isolated Rh atom on defective free-standing ML GaS (one V_S, upper face) by HSE06+rVV10 on r²SCAN+rVV10 geometries (remark: not checked against measurements; leaving the opening costs more) → barrier to pass through the sheet from its deepest site 4.20 eV
one N atom on free-standing pristine hexagonal bilayer SiO2 by HSE06-D3(BJ) on r²SCAN+rVV10 geometries (remark: r2SCAN+rVV10 missed the one such barrier measured; the atom probably desorbs more easily than it passes; a lower state that displaces an atom of the sheet isn't counted; partly strain, at r2SCAN+rVV10's lattice constant) → barrier to pass through the sheet from its deepest site 0.43 eV
Ag adatom on substrate-free graphene with a V_2 (divacancy) defect by HSE06+rVV10 on r²SCAN+rVV10 geometries (remark: not checked against measurements; leaving the opening costs more) → barrier to pass through the sheet from its deepest site 2.21 eV
free-standing monolayer 1H-MoS2 with a 21.8°, Mo-Mo-bonded 5-7 tilt boundary and one adsorbed Al atom by rev-vdW-DF2 on r²SCAN+rVV10 geometries (remark: not checked against measurements; the top is a crossing of two electronic states; assumes that the spin changes freely; leaving the opening costs more) → barrier to pass through the sheet from its deepest site 0.32 eV
one Mn atom on free-standing monolayer 1T-SnS2 with one S vacancy in the upper face by RPBE on r²SCAN+rVV10 geometries (remark: not checked against measurements; assumes that the spin changes freely; a lower state that displaces an atom of the sheet isn't counted) → barrier to pass through the sheet from its deepest site 1.02 eV
single Rh atom on freestanding pristine monolayer GaSe by HSE06+rVV10 on r²SCAN+rVV10 geometries (remark: not checked against measurements) → barrier to pass through the sheet from its deepest site 2.39 eV
isolated Cu atom on defective free-standing ML InSe (one V_Se, upper face) by RPBE on r²SCAN+rVV10 geometries (remark: not checked against measurements; leaving the opening costs more) → barrier to pass through the sheet from its deepest site 1.00 eV
single Co atom on freestanding pristine monolayer GaSe by rev-vdW-DF2 on r²SCAN+rVV10 geometries (remark: not checked against measurements) → barrier to pass through the sheet from its deepest site 1.51 eV
one Mn atom on free-standing pristine monolayer 1H-MoTe2 by rev-vdW-DF2 on r²SCAN+rVV10 geometries (remark: not checked against measurements) → barrier to pass through the sheet from its deepest site 2.95 eV
one Ti atom on free-standing pristine monolayer 1H-MoS2, at 6% biaxial tension by HSE06+rVV10 on r²SCAN+rVV10 geometries (remark: not checked against measurements; may not be converged; the highest hop lies on one face, not in the crossing) → barrier to pass through the sheet from its deepest site 1.92 eV
single Mo atom on freestanding monolayer 1H-WSe2 with an O_Se substitutional defect in the upper face by rev-vdW-DF2 on r²SCAN+rVV10 geometries (remark: not checked against measurements; assumes that the spin changes freely; a lower state that displaces an atom of the sheet isn't counted) → barrier to pass through the sheet from its deepest site 1.85 eV
single manganese atom on free-standing graphene with a divacancy whose 4 rim carbons each carry one H by r²SCAN+rVV10 (remark: not checked against measurements; assumes that the spin changes freely) → barrier to pass through the sheet from its deepest site 0.79 eV
Mg single atom + V_S(top) in free-standing 1T-SnS2 monolayer by r²SCAN+rVV10 (remark: not checked against measurements; a lower state that displaces an atom of the sheet isn't counted) → barrier to pass through the sheet from its deepest site 2.24 eV
one Ta atom on free-standing monolayer h-BN with a 21.8° tilt boundary of pentagons and heptagons, with N-N bonds by r²SCAN+rVV10 (remark: not checked against measurements) → barrier to pass through the sheet from its deepest site 4.82 eV
isolated Pt atom on defective free-standing ML GaSe (one V_Se, upper face) by rev-vdW-DF2 on r²SCAN+rVV10 geometries (remark: not checked against measurements; the path crosses beside the opening) → barrier to pass through the sheet from its deepest site 3.29 eV
one W atom on free-standing monolayer 1T-TiS2 with one S vacancy in the upper face by r²SCAN+rVV10 (remark: not checked against measurements; a lower path may be missing; the highest hop lies on one face, not in the crossing) → barrier to pass through the sheet from its deepest site 2.36 eV
Ga single atom on defective free-standing 1H-WS2 monolayer with a four-atom vacancy (1 W + 3 neighbouring S) cut from the upper side by RPBE on r²SCAN+rVV10 geometries (remark: not checked against measurements; leaving the opening costs more) → barrier to pass through the sheet from its deepest site 0.85 eV
isolated Ta atom on substrate-free 1T-SnS2 single layer with a cross-layer S vacancy pair on nearest-neighbour top and bottom sites by rev-vdW-DF2 on r²SCAN+rVV10 geometries (remark: not checked against measurements; a lower state that displaces an atom of the sheet isn't counted) → barrier to pass through the sheet from its deepest site 0.81 eV
single Nb atom on freestanding pristine monolayer 1H-WSe2 by rev-vdW-DF2 on r²SCAN+rVV10 geometries (remark: not checked against measurements; assumes that the spin changes freely; a lower state that displaces an atom of the sheet isn't counted) → barrier to pass through the sheet from its deepest site 1.07 eV
single Mg atom on freestanding pristine monolayer PtSe2 in the 1T phase by r²SCAN+rVV10 (remark: not checked against measurements; may not be converged) → barrier to pass through the sheet from its deepest site 1.90 eV
single Re atom on freestanding pristine monolayer InSe by r²SCAN+rVV10 (remark: not checked against measurements; may not be converged) → barrier to pass through the sheet from its deepest site 3.25 eV
single Zn atom on unsupported 1H-phase TaS2 monolayer with one Ta atom removed by r²SCAN+rVV10 on rev-vdW-DF2 geometries (remark: not checked against measurements; leaving the opening costs more; noisy, as this method makes the sheet falsely magnetic) → barrier to pass through the sheet from its deepest site 0.89 eV
single Bi atom on unsupported 1H-phase WSe2 monolayer with one W atom removed by HSE06+rVV10 on r²SCAN+rVV10 geometries (remark: not checked against measurements; assumes that the spin changes freely; leaving the opening costs more) → barrier to pass through the sheet from its deepest site 2.69 eV
one Hf atom on free-standing graphene with a four-atom hole (one C and its three neighbours) whose 6 rim atoms each carry one H by HSE06+rVV10 on r²SCAN+rVV10 geometries (remark: not checked against measurements; assumes that the spin changes freely; leaving the opening costs more; a lower state that displaces an atom of the sheet isn't counted) → barrier to pass through the sheet from its deepest site 0.24 eV
isolated Ru atom on defective free-standing ML InSe (one V_Se, upper face) by RPBE on r²SCAN+rVV10 geometries (remark: not checked against measurements; assumes that the spin changes freely; leaving the opening costs more) → barrier to pass through the sheet from its deepest site 3.95 eV
single V atom on unsupported 1H-phase WS2 monolayer with one W atom removed by HSE06+rVV10 on r²SCAN+rVV10 geometries (remark: not checked against measurements; leaving the opening costs more) → barrier to pass through the sheet from its deepest site 5.99 eV
single Mo atom on free-standing monolayer 1H-MoS2 doped with O at both S sites of one column by rev-vdW-DF2 on r²SCAN+rVV10 geometries (remark: not checked against measurements; assumes that the spin changes freely) → barrier to pass through the sheet from its deepest site 3.50 eV
one Fe atom on free-standing pristine monolayer GaS by r²SCAN+rVV10 (remark: not checked against measurements) → barrier to pass through the sheet from its deepest site 2.05 eV
single Sn atom on unsupported 1H-phase MoS2 monolayer with one Mo atom removed by RPBE on r²SCAN+rVV10 geometries (remark: not checked against measurements; leaving the opening costs more) → barrier to pass through the sheet from its deepest site 1.62 eV
one Mo atom on free-standing monolayer 1T-ZrS2 with two S vacancies, one in each face and as close as they can be by RPBE on r²SCAN+rVV10 geometries (remark: not checked against measurements; may not be converged; the empty opening is metastable; assumes that the spin changes freely) → barrier to pass through the sheet from its deepest site 1.43 eV
one Cd atom on free-standing graphene with a trivacancy by rev-vdW-DF2 on r²SCAN+rVV10 geometries (remark: not checked against measurements; leaving the opening costs more; this method shows no barrier at that structure) → barrier to pass through the sheet from its deepest site -0.01 eV
one Ir adatom on freestanding perfect 1H-MoS2 monolayer with the in-plane lattice expanded by 4% biaxially by rev-vdW-DF2 on r²SCAN+rVV10 geometries (remark: not checked against measurements) → barrier to pass through the sheet from its deepest site 1.33 eV